## rocksalt TiN [Fm-3m]
r2SCAN-L results
TO phonon frequency at Γ: 518 cm⁻¹

## PbF2 [Fm-3m]
LAK results
TO phonon frequency at Γ: 113 cm⁻¹
lab value: zone-centre TO phonon = 102 cm⁻¹ (fluorite, 298 K)